Calculated properties

DFT (r2SCAN) predicts that Cd<sub>2</sub>SnGeP<sub>4</sub> (I-4) (at 300 kelvin) has an a-axis lattice thermal conductivity of a single 100 nm grain of 4.7 W/(m K), a lattice thermal conductivity along the b axis within a single 100 nm grain of 4.7 W/(m K) and a c-axis κ<sub>ph</sub> within one 100 nm crystallite of 4.1 W/(m K).
r2SCAN+U gives Eu<sub>2</sub>MnSi<sub>2</sub>O<sub>7</sub> (P-42<sub>1</sub>m) (at 300 kelvin) an a-axis lattice thermal conductivity of a single 100 nm grain of 0.94 W/(m K), a lattice thermal conductivity along the b axis within a single 100 nm grain of 0.94 W/(m K) and a c-axis κ<sub>ph</sub> within one 100 nm crystallite of 0.77 W/(m K).
r2SCAN+rVV10 predicts that AgAuS<sub>2</sub> (C2/m) (at 300 kelvin) has an a-axis lattice thermal conductivity of a single 100 nm grain of 1.0 W/(m K), a lattice thermal conductivity along the b axis within a single 100 nm grain of 5.8 W/(m K) and a c-axis κ<sub>ph</sub> within one 100 nm crystallite of 2.9 W/(m K).
DFT (r2SCAN) gives CaAg<sub>2</sub>P<sub>4</sub>O<sub>12</sub> (P4/nbm) (at 600 kelvin) an a-axis lattice thermal conductivity of a single 100 nm grain of 1.2 W/(m K), a lattice thermal conductivity along the b axis within a single 100 nm grain of 1.2 W/(m K) and a c-axis κ<sub>ph</sub> within one 100 nm crystallite of 1.1 W/(m K).
DFT (r2SCAN) predicts that ZnAlON (Pca2<sub>1</sub>) (at 600 kelvin) has an a-axis lattice thermal conductivity of a single 100 nm grain of 7.0 W/(m K), a lattice thermal conductivity along the b axis within a single 100 nm grain of 3.0 W/(m K) and a c-axis κ<sub>ph</sub> within one 100 nm crystallite of 9.1 W/(m K).
r2SCAN+rVV10 gives Rb<sub>2</sub>Mn<sub>3</sub>S<sub>4</sub> (Ibam) (at 300 kelvin) an a-axis lattice thermal conductivity of a single 100 nm grain of 1.8 W/(m K), a lattice thermal conductivity along the b axis within a single 100 nm grain of 1.5 W/(m K) and a c-axis κ<sub>ph</sub> within one 100 nm crystallite of 1.1 W/(m K).
DFT (r2SCAN) predicts that NiCrTiS<sub>4</sub> (Imma) (at 600 kelvin) (remark: metallic, and in good metals electrons carry most of the heat; the lattice part leaves out scattering by electrons, so may be too high) has an a-axis lattice thermal conductivity of a single 100 nm grain of 2.2 W/(m K), a lattice thermal conductivity along the b axis within a single 100 nm grain of 2.6 W/(m K) and a c-axis κ<sub>ph</sub> within one 100 nm crystallite of 1.8 W/(m K).
DFT (r2SCAN) predicts that Zr2ON2 (I4/mmm) (at 600 K) has an a-axis lattice thermal conductivity of a single 100 nm grain of 7.4 W/(m K), a lattice thermal conductivity along the b axis within a single 100 nm grain of 7.4 W/(m K) and a c-axis κ<sub>ph</sub> within one 100 nm crystallite of 5.5 W/(m K).
r2SCAN+U gives CaVF<sub>4</sub> (I4<sub>1</sub>md) (at 300 kelvin) an a-axis lattice thermal conductivity of a single 100 nm grain of 4.2 W/(m K), a lattice thermal conductivity along the b axis within a single 100 nm grain of 4.2 W/(m K) and a c-axis κ<sub>ph</sub> within one 100 nm crystallite of 5.8 W/(m K).
r2SCAN+rVV10 gives AgIn<sub>5</sub>S<sub>8</sub> (P-42m) (at 600 kelvin) an a-axis lattice thermal conductivity of a single 100 nm grain of 1.1 W/(m K), a lattice thermal conductivity along the b axis within a single 100 nm grain of 1.1 W/(m K) and a c-axis κ<sub>ph</sub> within one 100 nm crystallite of 0.37 W/(m K).
r2SCAN+rVV10 gives Y<sub>3</sub>In<sub>3</sub>TiS<sub>8</sub> (R-3m) (at 300 kelvin) an a-axis lattice thermal conductivity of a single 100 nm grain of 0.91 W/(m K), a lattice thermal conductivity along the b axis within a single 100 nm grain of 0.91 W/(m K) and a c-axis κ<sub>ph</sub> within one 100 nm crystallite of 0.36 W/(m K).
DFT (r2SCAN) gives Ca<sub>3</sub>ScRhO<sub>6</sub> (R-3c) (at 300 kelvin) an a-axis lattice thermal conductivity of a single 100 nm grain of 3.1 W/(m K), a lattice thermal conductivity along the b axis within a single 100 nm grain of 3.1 W/(m K) and a c-axis κ<sub>ph</sub> within one 100 nm crystallite of 6.2 W/(m K).
DFT (r2SCAN) predicts that Gadox (gadolinium oxysulfide) (at 600 kelvin) has an a-axis lattice thermal conductivity of a single 100 nm grain of 5.2 W/(m K), a lattice thermal conductivity along the b axis within a single 100 nm grain of 5.2 W/(m K) and a c-axis κ<sub>ph</sub> within one 100 nm crystallite of 2.9 W/(m K).
DFT (r2SCAN) gives titanite-type CaSi2O5 (C2/c) (at 300 K) an a-axis lattice thermal conductivity of a single 100 nm grain of 7.0 W/(m K), a lattice thermal conductivity along the b axis within a single 100 nm grain of 7.2 W/(m K) and a c-axis κ<sub>ph</sub> within one 100 nm crystallite of 7.7 W/(m K).
r2SCAN+rVV10 gives Ba2SiS4 (P21/m) (at 300 K) an a-axis lattice thermal conductivity of a single 100 nm grain of 0.84 W/(m K), a lattice thermal conductivity along the b axis within a single 100 nm grain of 1.1 W/(m K) and a c-axis κ<sub>ph</sub> within one 100 nm crystallite of 1.1 W/(m K).
DFT (r2SCAN) predicts that Sr<sub>3</sub>Gd<sub>4</sub>O<sub>9</sub> (R3) (at 300 kelvin) has an a-axis lattice thermal conductivity of a single 100 nm grain of 1.7 W/(m K), a lattice thermal conductivity along the b axis within a single 100 nm grain of 1.7 W/(m K) and a c-axis κ<sub>ph</sub> within one 100 nm crystallite of 1.4 W/(m K).